Computed values

Crystal, Space group, System, Theory, Remark, Result
isolated Rh adatom at an Mg-alloyed A-type step edge on Rh(111) (Mg in alternate edge sites), -, -, transition-state theory on PBEsol, "the same calculation in r2SCAN+rVV10 missed its lab check on barriers; the adatom is metastable, as it's lower once it enters or rearranges the surface; the added element's arrangement is assumed", per-path rate constant for hopping along the foot of the step at 25 °C 0.0047 s⁻¹; per-path rate constant for hopping along the foot of the step at 100 °C 4.7 s⁻¹; per-path rate constant for hopping along the foot of the step at 250 °C 12000 s⁻¹; per-path rate constant for hopping along the foot of the step at 400 °C 970000 s⁻¹
amorphous SiO2 surface bearing 4.1 OH groups per nm², -, "reaction O-H* + (O)2SiCl2* → (O)3SiCl* + HCl (later ligand exchange; following O-H* + SiCl4 → O-SiCl3* + HCl and then O-H* + O-SiCl3* → (O)2SiCl2* + HCl; the grafted Si is bonded to two O of the surface), 1.45 nm² slab cell", transition-state theory on rev-vdW-DF2//r²SCAN+rVV10, r2SCAN+rVV10 missed its lab check on barriers; a higher saddle may lie on the way; may be largely strain; one patch of a glass that a learned potential made, base-10 logarithm of the barrier-crossing rate constant in s⁻¹ at 100 °C -12.1; base-10 logarithm of the barrier-crossing rate constant in s⁻¹ at 200 °C -7.0; base-10 logarithm of the barrier-crossing rate constant in s⁻¹ at 300 °C -3.7; base-10 logarithm of the barrier-crossing rate constant in s⁻¹ at 400 °C -1.3
amorphous InGaZnO4 (cooled at 3 K/ps), -, "Zn atom (bonded to 4 O at 1.90 to 2.08 Å), defect-free, quenched sample 4", r²SCAN with semicore states, such values missed their lab check; a learned potential made the glass, C_Q(⁶⁷Zn) 36.8 MHz
"initially bare Cu(100), after adsorbing 7.9 H per nm²", -, 1.01 nm² cell, r²SCAN+rVV10, "a rebuilt layer, which a real surface needn't reach", "mean Bader charge of added H bonded to 3 Cu -0.30 e; d(H-Cu), mean for added H bonded to 3 Cu 1.716 Å"
dissociative electron attachment to gas-phase PtS yielding S⁻ and Pt, -, -, B2GP-PLYP-D3(BJ)//ωB97X-D3(BJ), "not checked against measurements; includes a large, rough spin-orbit shift; a ground state's spin is unsure", 0 K thermochemical threshold energy 2.12 eV
dissociation of adsorbed Al(CH3CH(CH2)CH3)Br into adsorbed AlBr and CH3CH(CH2)CH3 on Al-terminated Al3Ta(110), -, -, harmonic transition-state theory on r²SCAN+rVV10//rev-vdW-DF2, the same calculation in rev-vdW-DF2 missed its lab check on barriers; the surface itself rearranges, "log10(k_rev/s⁻¹) at 300 °C, per site at unit coverages 9.8"
Ti-doped zinc-blende Al0.67Sc0.33N (18.8% of cation sites) with 6.25% compensating cation vacancies, -, "relaxed lattice parameters and positions (zero stress), one Al20Sc16Ti9N48 SQS, no configurational averaging", GGA-PBEsol, not checked against measurements, lattice constant a 4.566 Å
the reaction Al(Me-amd)Cl2* → Al(Me-amd)Cl* + Cl* on Al-terminated θ-CuAl2(001), -, "Me-amd: N,N'-dimethylacetamidinate", harmonic transition-state theory on r²SCAN+rVV10//rev-vdW-DF2, the same calculation in rev-vdW-DF2 missed its lab check on barriers, "log₁₀ of the forward rate constant kf (s⁻¹) at 200 °C 9.7; log₁₀ of the forward rate constant kf (s⁻¹) at 300 °C 10.3; log₁₀ of the forward rate constant kf (s⁻¹) at 400 °C 10.7; log10(k_rev/s⁻¹) at 300 °C, per site at unit coverages 10.8; reactive sticking coefficient at 300 °C (log10) 0.0"
"(NH2 + H)/Si(100)-(2×1) (one pair per dimer, all NH2 on one side of the row)", -, "Cl atom (bonded to Si of the surface) of reacted ClF3 (split into Cl (on Si) and 3 × F (on Si)), adsorption density 0.85 nm⁻²", HSE06 ΔSCF on r²SCAN+rVV10 geometries, other products may be lower, "Cl 2p3/2 binding energy (referenced to the vacuum level of the adsorbate-free surface, calibrated to one measured line) 204.11 eV"
bare Al(111), -, "O atom (bonded to C, and to Al of the surface) of intact adsorbed acetic acid, coverage 0.91 per nm²", r²SCAN+rVV10, -, d_O-C 1.36 Å; O(adsorbate)-Al(surface) bond distance 1.80 Å; Δz above the uppermost heavy atom of the adsorbate-free surface 1.9 Å
Al3YN4, Cm, "Fe substituting for Y, ordered alloy", DD-RSH-CAM, -, distance between Fe and its nearest neighbor N in the -1 charge state 2.02 Å; Fe dopant offset from the lattice site at q = -1 0.05 Å
Si3Ge (P-4m2) with Sb on 4.17% of the Si sites (1.5×10²¹ cm⁻³), -, "ordered alloy, periodic array of neutral dopants, site beside 2 Si and 2 Ge, at the undoped r2SCAN lattice, site symmetry mm2, no spin-orbit coupling", r2SCAN meta-GGA, "the same calculation in HSE06 missed its lab check; another form is close in energy, and other methods may prefer it", cc component of the optical mass tensor for undoped host bands rigidly filled to the same electron density 0.491 m0; rigid-band optical mass m*_opt perpendicular to c of the undoped crystal at matched electron density 0.447 m0
CsCl-type RhAl(110) / C11b WSi2(110) junction, -, "bottom-up sequence, lattice matching 11:8 (surface cells), largest strain 2.1%, in-plane rotation of close-packed rows 13° per successive crystal", r2SCAN meta-GGA, an idealized interface, interlayer spacing (between the lower RhAl and the upper WSi2) 2.32 Å; shortest Al-Si nearest-neighbor distance from the bottom RhAl to the top WSi2 2.55 Å; shortest Al-W nearest-neighbor distance from the bottom RhAl to the top WSi2 2.56 Å; shortest Rh-Si nearest-neighbor distance from the bottom RhAl to the top WSi2 2.39 Å; shortest Rh-W nearest-neighbor distance from the bottom RhAl to the top WSi2 2.50 Å
gaseous ReO3Br, -, name: bromotrioxorhenium, binary-encounter-Bethe (BEB) theory on Hartree-Fock orbitals with an ωB97M-V threshold, not checked against measurements; Hartree-Fock's electronic state may differ from DFT's, total ionisation cross section σ_ion for 100 eV electrons 10.4 Å²; total ionisation cross section σ_ion for 200 eV electrons 8.80 Å²; total ionisation cross section σ_ion for 500 eV electrons 5.45 Å²; total ionisation cross section σ_ion for 1000 eV electrons 3.38 Å²
amorphous In-Ga-Zn oxide (In:Ga:Zn = 4:1:1), -, "Ga atom (bonded to 4 O at 1.83 to 1.88 Å), defect-free, quenched sample 1", HSE06 on r²SCAN geometries, such values missed their lab check; a learned potential made the glass, ⁷¹Ga quadrupolar coupling constant C_Q -13.4 MHz
β-Si3N4(0001) surface with 6.0 NH2 groups and 6.0 NH groups per nm², -, "etch step (*N)2(*NH)Si(OCH3) + HF(g) → (*N)2SiF(OCH3)···*NH2 (HF adding across the Si-N back bond (to *NH)), periodic slab with a lateral area of 1.50 nm²", transition-state theory on HSE06-D3(BJ)//r²SCAN+rVV10, r2SCAN+rVV10 missed its lab check on barriers, log10 of the reaction rate per free site in s⁻¹ from the gas phase at 1 Torr and 250 °C -6.1; log10 of the reaction rate per free site in s⁻¹ from the gas phase at 1 Torr and 600 °C -2.7; base-10 logarithm of the first-order rate constant in s⁻¹ for reaction of the adsorbed reactant at 25 °C -13.7; base-10 logarithm of the first-order rate constant in s⁻¹ for reaction of the adsorbed reactant at 250 °C -2.5; base-10 logarithm of the first-order rate constant in s⁻¹ for reaction of the adsorbed reactant at 600 °C 3.4
gas-phase ion-pair formation e⁻ + FeCpCl → FeCp⁺ + Cl⁻ + e⁻, -, -, r²SCAN-D4//ωB97X-D3(BJ), not checked against measurements, 0 K thermochemical threshold energy 7.89 eV
Ge–H bond cleavage by F⁻ in the germanium cluster model Ge(GeH3)(OH)2–H in aqueous solution, -, "plus 3 explicit H2O, etchant conc. 1 M, proceeding associatively", ωB97M-V/SMD//B3LYP-D4, this method missed its lab check, electronic energy of the product complex relative to the isolated reactants -40.7 kJ mol⁻¹
the gas-phase dissociation GaMeCl2⁻ → GaCl2 + CH3⁻, -, -, ωB97M-V//ωB97X-D3(BJ), not checked against measurements, ΔE of dissociation at 0 K 4.29 eV
Pca2₁ HfO2 with an uncompensated oxygen-vacancy concentration of 1.56% of the O sublattice, -, "film orientation: (111), biaxial strain: +2%, cell: Hf32O63", r2SCAN meta-GGA, not checked against measurements, theoretical band-gap energy (counting any defect levels) 2.0 eV
α-PbO2-type TiO2 with 2 Zn for Ti and 2 O vacancies in 8 formula units, -, "energetically preferred among sampled configurations, mechanically free", HSE06 on r²SCAN+rVV10 geometries, the same calculation in r2SCAN+rVV10 missed its lab check; the rutile cell is probably only metastable; the α-PbO2-type cell is probably only metastable; the α-PbO2-type cell is partly reconstructed; these methods wrongly put other TiO2 phases below rutile; the α-PbO2-type cell's phonons weren't tested, relative energy (rutile = 0) -121.7 meV per formula unit
"atomic F adsorbed on Mo(110), with half a layer of O in threefold hollows (2×1)", -, 0.89/nm² coverage, r²SCAN+rVV10, -, net atoms-in-molecules (Bader) charge on the adsorbate -0.71 e; Δφ upon adsorption 0.15 eV; unsigned net spin moment of the adsorbate by Hirshfeld population analysis 0.00 μ_B
body-centred cubic W(110) / C / body-centred cubic W(110) stack with C at 12.3 × 10¹⁴ cm⁻², -, "from bottom to top, no twist between close-packed directions", RPBE, the same calculation in r2SCAN missed its lab check; an idealized interface; the parted faces rebuild, W_sep (weakest cleavage plane) 4.38 J/m²
t-Hf0.5Zr0.5O2:Ga (P42/nmc) with 6.25% Ga on the cation sublattice and 1.56% charge-compensating V_O on the O sublattice, -, "epitaxially strained to the (111) plane of the polar phase at -1% biaxial strain, in its own lowest-energy orientation, single Hf15Zr15Ga2O63 SQS", DFT-LDA, "not checked against measurements; the tetragonal cell is distorted, and is tetragonal only on average", "pseudocubic short-axis length 5.012 Å; pseudocubic lattice parameter bpc, with apc ≤ bpc ≤ cpc 5.026 Å; pseudocubic long-axis length 5.102 Å"